{"formula": "AgCuF6", "sg": "R-3, no. 148", "case": "+2.4% isotropic strain within the (11-20) plane", "xc": "SevenNet-0 (machine-learned potential)", "lowest optical phonon at the zone centre (negative if imaginary) [cm⁻¹]": 35.57}